HISS predicts that the (001) surface of Li2Cu2TiS4 [I-42m] (16.8 Å film) has a theoretical VBM–CBM gap of 3.1 eV.